r2SCAN+rVV10 gives a 3-atom Ru cluster on Si(111), with one H on each top Si atom (lowest form found, including any reaction with the surface) (remark: this method missed its lab check; an atom lies within the surface; the lowest form lies wholly beneath the top layer; it reacts with the surface, and a lower structure may well be missing) an island binding energy per atom with respect to well-separated adatoms (> 0 if bound) of 0.62 eV and an E/atom above the bulk metal of 1.19 eV.